DFT results

With r2SCAN+rVV10 with HSE06 band edges, we obtain for an α-Co₂Si(100)/monoclinic Zn₃Mo₂O₉(102̄) stack (remark: this method failed a lab check: a barrier's change between two metals on one substrate) a Schottky barrier to the conduction band of 1.52 eV and a Schottky barrier to the valence band of 2.88 eV.
Calculations on a Ti₂AlC contact to AlGaN₂(101̄0) with r2SCAN with HSE06 band edges (remark: this method failed its lab check) yield a Schottky barrier to the conduction band of 1.40 eV and a Schottky barrier to the valence band of 2.78 eV.
Calculations on a NbCr₂ contact to AlN(101̄0) with r2SCAN with HSE06 band edges (remark: this method failed its lab check) yield a Schottky barrier to the conduction band of 2.42 eV and a Schottky barrier to the valence band of 3.19 eV.
Calculations on Pnma Ni2Si(100) on P21 HfZrO4(001) [ferroelectric hafnia (100)] with r2SCAN+rVV10 with HSE06 band edges (remark: this method failed a lab check: a barrier's change between two metals on one substrate) yield a Schottky barrier to the conduction band of 1.90 eV and a Schottky barrier to the valence band of 3.82 eV.
With r2SCAN+rVV10 with HSE06 band edges, we obtain for a Ta₂Se contact to single-layer h-BN a Schottky barrier to the conduction band of 2.645 eV and a Schottky barrier to the valence band of 2.975 eV.
Calculations on monolayer GeSe on Cu(110) with r2SCAN+rVV10 with HSE06 band edges (remark: the sheet didn't stay whole; this method failed a lab check: a barrier's change between two contacts, against spectra) yield a Schottky barrier to the conduction band of 0.937 eV and a Schottky barrier to the valence band of 0.933 eV.
Calculations on a GaN channel with an a-La₀.₅Ti₀.₅O₁.₀₇N₀.₄₆ dielectric with r2SCAN with hybrid band edges (remark: a learned potential made the glass; this method failed a lab check: barrier for electrons) yield an electron barrier height of 0.811 eV.
Calculations on a Tl contact to Ga₂AsSb(001) with r2SCAN with HSE06 band edges (remark: this method failed a lab check: a barrier's change between two contacts on one III–V crystal; this method failed a lab check: a barrier's change between two nitrides or other such compounds on Si or Ge) yield a Schottky barrier to the conduction band of 0.29 eV and a Schottky barrier to the valence band of 0.12 eV.
With r2SCAN+rVV10 with HSE06 band edges, we obtain for Fe(110) on a bixbyite-type In₂O₃(110) substrate a Schottky barrier to the conduction band of -0.42 eV.
Calculations on a HfGe₂ contact to SiGe(001) with r2SCAN with HSE06 band edges yield a Schottky barrier to the conduction band of 0.58 eV and a Schottky barrier to the valence band of 0.45 eV.
With r2SCAN+rVV10 with HSE06 band edges, we obtain for a hexagonal Ti(0001)/tetragonal BaCu₂O₂(100) stack (remark: this method failed a lab check: a barrier's change between two metals on one substrate) a Schottky barrier to the conduction band of 0.40 eV and a Schottky barrier to the valence band of 2.18 eV.
Calculations on I4/mmm WSi2(101) on P21/c As2S3(010) with r2SCAN+rVV10 with HSE06 band edges (remark: this method failed a lab check: a barrier's change between two metals on one substrate) yield a Schottky barrier to the conduction band of 0.94 eV and a Schottky barrier to the valence band of 1.76 eV.